Calculated properties

cleavage of the Si–N bond by H3PO4 in water for the SiF3-NHCH3 cluster model of SiCN, associative attack at 1 molar etchant, with 3 more water molecules included explicitly
functional: ωB97M-V/SMD//B3LYP-D4
remark: this method missed its lab check; ωB97M-V's Si-N barriers are far below those from measured etch rates
Gibbs energy barrier at 25 °C (largest rise from the reactants or any minimum reached first): 64.4 kJ/mol
log10 of the Eyring rate per bond in s⁻¹ (25 °C, 1 mol/L of etchant): 1.5